Calculated properties

Crystal & Space group & Case & Functional & Remark & Result \\
\hline
the reaction CH2OH* → CH2* + OH* on Sc/Si-terminated ScSi(010) (axes c < a < b) & - & - & rev-vdW-DF2 & not checked against measurements; the program warned about an electronic state & ΔE of reaction with adsorbates at infinite separation -1.26 eV \\
amorphous In-Ga-Zn oxide (In:Ga:Zn = 5:1:3) & - & In atom (bonded to 5 O; 2.82 Å from the defect) at an O vacancy holding two H (charge +2; as one H on metal and a hydroxyl; the missing O was bonded to 3 In and 1 Ga; nearest metals Ga at 1.8 Å, In at 2.3 Å, In at 2.3 Å, In at 2.3 Å and In at 3.5 Å) & r2SCAN meta-GGA & such values missed their lab check, which had only other elements; a learned potential made the glass & ¹¹⁵In nuclear quadrupole coupling constant (C_Q) -256 MHz; η$_Q$ 0.26 \\
rutile O$_2$Sn & P4$_2$/mnm, #136 & Sn-site Cd & HSE06 hybrid DFT & the host's gap may be too narrow & E(0/1−) - E$_{VBM}$ 0.93 eV; E$_{CBM}$ - E(0/1−) 1.93 eV; E(1−/2−) - E$_{VBM}$ 1.29 eV; E$_{CBM}$ - E(1−/2−) 1.57 eV \\
the gas-phase reaction Ga(iPr)3 + NH3 → Ga(iPr)2(NH2) + C3H8 & - & - & transition-state theory on r2SCAN-D4//PBE0-D3(BJ) & not checked against measurements; the barrier from the reactants' complex may be much higher & base-10 logarithm of the per-molecule reaction rate in s⁻¹ at 200 °C and p(co-reactant) = 100 Pa -2.6; base-10 logarithm of the per-molecule reaction rate in s⁻¹ at 300 °C and p(co-reactant) = 100 Pa -1.7; base-10 logarithm of the per-molecule reaction rate in s⁻¹ at 400 °C and p(co-reactant) = 100 Pa -1.1 \\
single Se-for-W substitution in a freestanding 2H-WSe$_2$ monolayer strained in plane to ε$_{xx}$ = ε$_{yy}$ = +2% & - & - & HSE06 hybrid DFT & may be a broken-symmetry spin state; such sites, shapes and spins missed their lab check & net spin magnetic moment (q = 0) 0.0 μB \\
silicon (100)-(2×1) surface with one NH$_2$ group and one hydrogen atom per dimer and the groups lined up on one side of the row & - & band of the N-H stretch of NH bonded to Hf and Si (one mode per cell) at the reacting site after the step N-H* + HfCl4 → N-HfCl3* + HCl, lateral cell size 1.2 nm² & DFT (PBEsol) & not checked against measurements; the product may have lower forms; rough, from few k-points & infrared band strength per cell, summed over the two in-plane axes 400 km/mol \\
Cu & Fm$\bar{3}$m, #225 & Mn on Cu's site at the intrinsic stacking fault on (111) & r2SCAN meta-GGA & this method missed its lab check & Δγ per 1% of sites (dilute random solution estimate) -1.2 mJ/m² \\
alpha-quartz O$_2$Si & - & complex formed by the Si vacancy and the O vacancy, charge +1, spin 1/2, about C1 symmetry, nucleus: Si with 4 O at 1.60 to 1.64 Å, 4.33 Å from the atom with the most spin & PBEsol on HSE06 geometries & this charge is never the stable one & N↑ − N↓ in the atom's Voronoi cell 0.000 electrons \\
uncovered (0001) face of cobalt & - & C atom (in C10H9Ru; bonded to H, 2 C and Ru; one of 9 alike) of reacted RuCp2 (split into C10H9Ru (on Co) and H (on Co)), coverage 1.19 × 10¹⁴ cm⁻² & r2SCAN+rVV10 & other products may be lower & r(C-H) 1.08 Å; shortest C–C bond length 1.42 Å; longest C–C bond length 1.43 Å; r(C-Ru) 2.20 Å; vertical position with respect to the top non-H surface atom prior to adsorption 4.3 Å \\
CoSi$_2$ & Fm$\bar{3}$m, #225 & C1 (fluorite) structure, pulled along [100] with a hydrostatic tensile preload held at 2 GPa, other stresses relaxed, stress and strain net of the preload & RPBE & - & true stress at 1% tensile strain 1.05 GPa; true stress at 2.5% tensile strain 2.50 GPa; true stress at 5% tensile strain 4.70 GPa; true stress at 7.5% tensile strain 6.75 GPa; true stress at 10% tensile strain 8.62 GPa; true stress at 12.5% tensile strain 10.4 GPa \\
F at the coherent interface of W(001) with TiN(001) & - & one solute per 0.80 nm² of interface, lattice-matched at 1:1 surface cells with a 0° twist, mismatch strain of 5.9% and 5.9% taken up by TiN & RPBE & the same calculation in r2SCAN missed its lab check; an idealized interface, with no sites tried inside the TiN; a lower, rearranged form isn't counted & solute-induced change in the work of separation per solute atom in the Rice-Wang model, solute on the W side after fracture (negative = embrittling) -4.94 eV \\
otherwise clean GaN(10-10) & - & reaction H* + H* → H2(g) (recombinative desorption) at two top atoms that surface each other across a trough (Ga-H and N-H), 1.32 nm² cell & r2SCAN+rVV10 & - & d(H–H) at the TS (bond formed) 0.87 Å; TS bond length of the Ga–H bond that is cleaved 1.91 Å; TS bond length of the N–H bond that is cleaved 1.63 Å; lower-bound estimate of the transition structure's imaginary frequency 458 1/cm \\
gas-phase dissociation MoCl4(OiPr)⁺ → MoCl3(OiPr) + Cl⁺ & - & - & ωB97M-V//ωB97X-D3(BJ) & not checked against measurements; far from the other functionals; the ion is at best metastable & dissociation energy (T = 0 K) 6.55 eV \\
uncovered (110) face of molybdenum & - & surface Mo atom (bonded to 10 Mo, and to S of the adsorbate; level with the adsorbate-free surface's top heavy atom; one of 2 alike) beside intact adsorbed BuSH, coverage 0.89 × 10¹⁴ cm⁻² & PBEsol ΔSCF on r2SCAN+rVV10 geometries & its lab check passed, but had no case like this; at best metastable, as a reacted form is lower & Mo 3d5/2 core-level binding energy relative to E$_F$ (calibrated against one experimental peak) 227.69 eV; ΔE$_B$(Mo 3d5/2) relative to the substrate line -0.21 eV \\
SiTeZr & P4/nmm, #129 & r2SCAN-relaxed structure & HSE06 hybrid DFT & without dispersion, so weakly bound layers or chains may lie too far apart & a-axis ρ₀λ figure of merit in the constant-mean-free-path approximation 20.8 ×10⁻¹⁶ Ω m²; resistivity–mean free path product for transport along c, constant-λ approximation 188 ×10⁻¹⁶ Ω m²; resistivity times electron mean free path (same λ for all states, from the directional mean of the conductivity) 29.6 ×10⁻¹⁶ Ω m² \\
gas-phase ion-pair formation e⁻ + TaEtCl2 → TaCl2⁻ + C2H5⁺ + e⁻ & - & - & ωB97M-V//ωB97X-D3(BJ) & not checked against measurements; a ground state's spin is unsure & 0 K thermochemical limit for the reaction 9.21 eV \\
bixbyite In$_2$O$_3$ & Ia$\bar{3}$, #206 & complex formed by O-site N and O-site F, charge +1, spin 1/2, about C1 symmetry, nucleus: In with 5 O at 2.13 to 2.26 Å and 1 N at 2.20 Å, 2.2 Å from the atom with the most spin & HSE06 hybrid DFT & the isotropic part lacks core polarization & principal ¹¹⁵In hyperfine coupling constant of smallest magnitude -148 MHz; intermediate-magnitude principal value of the ¹¹⁵In hyperfine tensor -150 MHz; largest-magnitude principal value of the ¹¹⁵In hyperfine tensor -159 MHz \\
gaseous CBrI⁺ & - & doublet, cation of: bromoiodomethylene & ωB97X-D3(BJ) & - & zero-point vibrational energy 0.107 eV \\
symmetrical tilt grain boundary (30$\bar{3}$4)[1$\bar{2}$10] in hcp zirconium & - & - & r2SCAN meta-GGA & this method missed its lab check; r2SCAN puts another bulk phase lower; may depend on the cell's size & γ$_{GB}$ 0.566 J/m^2; GB excess volume per unit area 0.06 Å \\
one Ir atom on free-standing monolayer 1H-TaS2 with two S vacancies, one in each face and as close as they can be & - & - & r2SCAN+rVV10 on rev-vdW-DF2 geometries & not checked against measurements; leaving the opening costs more; noisy, as this method makes the sheet falsely magnetic & penetration barrier through the sheet from the landing site 1.60 eV \\
aqueous conversion of [Ru(C2H6O2)(H2O)4]³⁺ (octahedral, doublet, ligand bound by 2 alcohol OH, protonated at coordinated alcohol O ×2) to [Ru(C2H6O2)(H2O)5]³⁺ (octahedral, doublet, ligand bound by 1 alcohol OH, protonated at alcohol O and coordinated alcohol O) & - & balanced by liquid water; ligand, in any protonation state: ethylene glycol & ωB97M-V/SMD//B3LYP-D4 with no outer waters & not checked against measurements & standard free energy change ΔG° at 25 °C -0.7 kJ mol⁻¹ \\
NaAg2 & Fd-3m & r2SCAN structure & HSE06 + Boltzmann transport with a constant relaxation time & the same calculation in r2SCAN missed its lab check on Hall coefficients for a constant mean free path & ordinary R$_H$ (295 K, B → 0) -1.43 ×10⁻¹⁰ m³/C \\
reduced-density amorphous InGaZnO$_4$ (ρ = 4.75 g cm⁻³) & - & In atom (neighbours O at 2.06, 2.06, 2.07 and 2.09 Å; nearest metal Ga at 3.28 Å; 3.86 Å from the defect) at an O vacancy (charge +1; the missing O was bonded to 3 In; nearest metals In at 2.1 Å, In at 2.3 Å, In at 2.5 Å, Ga at 3.2 Å and Zn at 3.6 Å) & LAK on r2SCAN geometries & a learned potential made the glass; it may ionize in a larger cell; this form is never the stable one in HSE06 & s-orbital spin population in the atom's PAW sphere 0.008 electrons; on-site p spin magnetisation within the PAW radius 0.000 electrons; d-projected spin population within the atomic PAW sphere 0.000 electrons \\
(2 1 1)-oriented AlRh surface & Pm$\bar{3}$m, #221 & - & rev-vdW-DF2 & not checked against measurements & surface formation energy 2.3 J/m^2 \\